Calculated properties

We ran GGA-PBE on monoclinic ordered Ge1.5Si1.5N4 [Cc] and found that its shortest distance from Ge to its first shell of neighbours is 1.815 Å and its longest distance from Ge to its first shell of neighbours is 1.883 Å.

We ran PBE+U on orthorhombic chromium thallium oxide (Cr2TlO5) [Pmn21] and found that its lattice constant a is 3.880 Å, its lattice constant b is 6.910 Å and its lattice constant c is 10.34 Å.

We ran MACE-MPA-0 (machine-learned potential) on cubic sodium phosphide [Fm-3m] and found that its lowest optical phonon at the zone centre (negative if imaginary) is 99.51 cm⁻¹.

When trigonal lanthanum yttrium aluminum oxide (La2YAlO6) [P3m1] is calculated with GGA-PBE, the formation energy is -3.05 eV/atom.

We ran GGA-PBEsol on a sheet of MoS2 (+1.5% uniaxial strain along a shortest lattice vector) (remark: doubtful: the k-points may have missed a band edge, or a crossing of bands) and found that its electron affinity is 4.27 eV.

We ran SevenNet-l3i5 (machine-learned potential) on rhombohedral potassium zinc phosphide (K4ZnP2) [R-3m] (-0.5% biaxial strain in the (0001) plane) and found that its energy relative to the unstrained cell is 0.197 meV/atom and its mean in-plane stress, positive in tension is -0.188 GPa.

When orthorhombic ordered Si0.5Ge0.5 [Pmna] (-3% biaxial strain in the (001) plane) is calculated with r²SCAN, the lattice constant a is 3.807 Å, the lattice constant b is 7.615 Å, the lattice constant c is 5.664 Å, the density is 4.074 g/cm³, the mean distance to the nearest neighbour is 2.352 Å and the shortest distance from Si to its first shell of neighbours is 2.331 Å.

When tetragonal Ge2N3O4Sc3 [I-4m2] is calculated with GGA-PBEsol, the formation energy is -1.67 eV/atom.

When trigonal ordered TiS1.25Se0.75 [P3m1] (P3m1 order with 30% unlike pairs) is calculated with GFN1-xTB (tight binding) (remark: doubtful: it relaxed to a cell whose proportions differ from the given one's by over 8%), the density of states within about 0.4 eV of the Fermi level is 0.810 states/eV per atom and the energy relative to the P3m1 order with 25% unlike pairs is -2.083 meV/atom.

We ran r²SCAN on tetragonal O6Pb2SbSc [P4/mmm] (+2.4% biaxial strain in the (100) plane) and found that its volume is 13.8 Å³/atom.

When rhombohedral O6SiSnZn2 [R3] (+2.4% biaxial strain in the (0001) plane) is calculated with PBE+D3(BJ), the computed band gap is 1.95 eV.

We ran PET-OMat-S (machine-learned potential) on orthorhombic hafnium tin oxide (HfSnO4) [Cmmm] (+0.5% uniaxial strain along [001]) (remark: without LO-TO splitting) and found that its highest zone-center phonon is 735 cm-1.

When tetragonal tungsten triselenide [P4/nmm] is calculated with PET-MAD-S 1.6 (machine-learned potential) (remark: without LO-TO splitting), the highest zone-center phonon is 335 cm-1.

When trigonal GaIn5Se4Te2 [P3m1] (+1.5% uniaxial strain along [11-20]) is calculated with PET-OMat-S+D3(BJ) (machine-learned potential), the volume is 30.5 Å³/atom.

We ran GGA-PBEsol on trigonal Ga4In2NSb5 [P3m1] and found that its lattice constant a is 4.243 Å, its lattice constant c is 21.23 Å, its density is 5.675 g/cm³ and its mean distance to the nearest neighbour is 2.524 Å.

We ran HSE on monoclinic titanium tin sulfide (TiSnS4) [Pc] (-1.2% biaxial strain in the (001) plane) (remark: doubtful: the k-points may have missed a band edge, or a crossing of bands) and found that its computed smallest direct gap is 0.920 eV.

When BaSnCO [P3m1] (at 4 GPa) is calculated with GGA-PBEsol, the volume is 19.3 Å³/atom.

We ran GGA-PBEsol on a nanosheet of MoReS2Te2 (+2.4% uniaxial strain along a shortest lattice vector) (remark: doubtful) and found that its work function is 3.72 eV.

We ran WC on rhombohedral Al3As3GaSb [R3m] (remark: doubtful: the gap is so narrow that the bands may be crossed or inverted) and found that its computed band gap is 0.13 eV.

When rhombohedral lithium tin molybdenum oxide (Li2SnMoO6) [R-3] is calculated with PBEsol0, the computed smallest direct gap is 4.805 eV.

We ran GLLB-SC on monoclinic ordered MoSe0.75Te1.25 [Pm] (-2% biaxial strain in the (001) plane) (remark: doubtful) and found that its electron effective mass is 0.47 m_e.

We ran rSCAN on cubic zirconia [Fm-3m] and found that its computed band gap is 3.99 eV. When ZrO2 (Fm-3m) is measured, the band gap is 5.8 eV (cubic fluorite, indirect).

When trigonal lanthanum yttrium oxide [P-3m1] is calculated with GGA-PBEsol, the density is 6.271 g/cm³, the mean distance to the nearest neighbour is 2.333 Å, the lattice constant a is 3.776 Å, the lattice constant c is 11.83 Å and the mean distance from the Y site to its 4 nearest neighbours is 2.245 Å.

When monoclinic N2OSiTi [Cc] is calculated with SevenNet-0+D3(BJ) (machine-learned potential), the shear modulus (Hill average) is 38.88 GPa, the Young's modulus (Hill average) is 101.4 GPa, the Poisson's ratio (Hill average) is 0.304, the longitudinal speed of sound in a polycrystal is 6.998 km/s, the transverse speed of sound in a polycrystal is 3.716 km/s and the elastic Debye temperature is 511.1 K.